Computed values

At the r2SCAN meta-GGA level, F6 Ti1 Y1 (001) [Fm$\bar{3}$m] (film thickness 8.2 Å) shows a largest spin moment on one atom of 0.719 μB.
At the r2SCAN meta-GGA level, Al1 Pd1 Y4 Zn2 (10$\bar{1}$0) [R$\bar{3}$m] (film thickness 4.3 Å) shows a surface energy of 1.3 J/m2.
According to MS-PBEl, Bi substituting for Sn (6-fold site) in a sheet of Sn2O3 (1 in 12) (remark: doubtful) has an ionization energy of 5.6 eV.
At the DFT (PBEsol) level, Pd substituting for Ru (site 1 of 2) in Hf5Ru3 [P4/mmm] (1 in 12) shows a substitution energy of 0.0 eV.
At the r2SCAN+SOC level, Cu1 Ir8 [I4/mmm] shows a calculated band gap of 0.0 eV.
At the PBEsol+DMFT level, chromium gallium carbide MAX phase shows a largest lasting moment of a d shell in the paramagnet of 0.370 μB and a largest instantaneous moment of a d shell of 1.948 μB.
According to MS-B86bl, Se substituting for As in La2AsSb [R-3m] (1 in 7) (remark: doubtful: it includes the strain energy of another functional's geometry) has a substitution energy of -1.2 eV.
At the r2SCAN meta-GGA level, a neutral Au-on-Mg antisite in MgAuF5 [P-1] (28-atom cell, from the pure elements) shows a formation energy of 9.0 eV.
According to r2SCAN+rVV10, Mg1 Sb2 Sr2 (110) [Cmc2$_1$] (film thickness 9.2 Å) has a calculated smallest direct gap of 1.035 eV.
At the MS1 level, Sb incorporated on the Se sublattice (site 1 of 6) in a sheet of Mo4 S4 Se6 W1 (1 out of 12) shows a largest spin moment on one atom of 0.145 μB.
At the DFT (PBEsol) level, Al4 As4 Cd1 Se1 [R3m] (remark: without LO-TO splitting) shows a highest zone-center phonon frequency of 382 cm-1.
At the DFT (PBEsol) level, a neutral Nb-site vacancy (8-fold site) in Nb8 V1 [I4/mmm] (vanadium-rich, 27 atoms/cell) shows a formation energy of 2.8 eV.
At the r2SCAN+rVV10 level, the (010) surface of PbCdSn2Te4 [C2/m] (8.8 Å film) shows an ionization energy of 4.7 eV.
At the mBEEF level, Al3 As3 In1 Sb1 (010) [Cm] (film thickness 8.3 Å) shows a calculated band gap of 1.5 eV.
At the HSE06 hybrid DFT level, the (101) surface of FeCo3Ga2 [P4/mmm] (8.1 Å film) shows a net magnetic moment of 1.3 μB/atom.
According to HSE06 hybrid DFT, Al6 Co1 Cu3 Ni2 [Cmmm] (remark: doubtful) has a formation energy of -0.5 eV/atom.
At the DFT (PBEsol) level, Cd2 S2 Te1 Zn1 [P3m1] shows a shear modulus (Hill average) of 17.69 GPa, a Young's modulus (Hill average) of 47.86 GPa, an elastic constant C11 of 77.71 GPa, an elastic constant C12 of 39.77 GPa, an elastic constant C13 of 38.63 GPa and an elastic constant C33 of 101.1 GPa.
At the SevenNet-0 (machine-learned potential) level, Ga3 N2 P1 [P3m1] shows a formation energy of -0.2 eV/atom.
According to DFT (PBEsol), a (100)-oriented film of Ba1 Pt2 Zn4 (~8 Å thick, indexed on the ordered crystal's axes) has a lattice constant a of 4.065 Å, a lattice constant b of 7.873 Å, a mean distance to the nearest neighbour of 2.593 Å and a height between the outermost atoms of 7.680 Å.
According to SG4, Ag2 Au2 Bi1 Sn1 (100) [I4mm] (film thickness 6.2 Å) (remark: doubtful) has a density of states within about 0.2 eV of the Fermi level of 0.249 states/eV per atom.
According to HSE06 hybrid DFT, neutral antisite Ge on the Rh sublattice (11-fold site) in Ge2 Rh3 Zr1 [P6$_3$/mmc] (36 atoms/cell) has a density of states within about 0.4 eV of the Fermi level of 0.286 states/eV per atom.
According to DFT-LDA, Ge1 La3 S2 (11$\bar{2}$0) [P$\bar{3}$m1] (film thickness 10.6 Å) (remark: doubtful: it includes the strain energy of another functional's geometry) has a surface energy of 1.2 J/m2.
According to vdW-DF, Ag5 Al3 [Cm] has a density of states within about 0.4 eV of the Fermi level of 0.238 states/eV per atom.
At the r2SCAN-L level, a neutral Ru vacancy (next to 9 Al, 1 Ni and 4 Ru) in Ru3NiAl6 [Amm2] (30-atom cell) shows a density of states within about 0.4 eV of the Fermi level of 0.372 states/eV per atom.